Calculations on TaVO4 (P2_1/c) with r2SCAN+U yield a mean on site force constant (Ta) of 427 N/m, a mean on site force constant (V) of 276 N/m and a mean on site force constant (O) of 223 N/m.
With r2SCAN+U, we obtain for Ba3MnSb2O9 (P-3m1) a mean on site force constant (Ba) of 110 N/m, a mean on site force constant (Mn) of 140 N/m, a mean on site force constant (Sb) of 522 N/m and a mean on site force constant (O) of 159 N/m.
With r2SCAN+rVV10, we obtain for C4H6CuO6 (P2_1/c) a mean on site force constant (Cu) of 254 N/m, a mean on site force constant (H) of 219 N/m, a mean on site force constant (C) of 841 N/m and a mean on site force constant (O) of 447 N/m.
With r²SCAN, we obtain for Na2Ba2B10O17(OH)2 (C2) a mean on site force constant (Na) of 38 N/m, a mean on site force constant (Ba) of 116 N/m, a mean on site force constant (H) of 244 N/m, a mean on site force constant (B) of 577 N/m and a mean on site force constant (O) of 420 N/m.
With r2SCAN+U, we obtain for BiNiB3O7 (Aem2) a mean on site force constant (Bi) of 199 N/m, a mean on site force constant (Ni) of 249 N/m, a mean on site force constant (B) of 470 N/m and a mean on site force constant (O) of 352 N/m.
With r2SCAN+rVV10, we obtain for Sr3As2 (strontium arsenide) (Pnma) a mean on site force constant (Sr) of 68 N/m and a mean on site force constant (As) of 73 N/m.
With r²SCAN, we obtain for NaTbS2 (R-3m) a mean on site force constant (Na) of 32 N/m, a mean on site force constant (Tb) of 142 N/m and a mean on site force constant (S) of 100 N/m.
Calculations on NaAg3O2 (Ibam) with r²SCAN yield a mean on site force constant (Na) of 73 N/m, a mean on site force constant (Ag) of 126 N/m and a mean on site force constant (O) of 162 N/m.